Computed values

MACE-MPA-0 (machine-learned potential) gives a neutral O-site vacancy (4-fold site) in IrLi2Na2O4 in C2/m, monoclinic (relative to the pure elements, supercell of 27 atoms) a formation energy of 4.03 eV.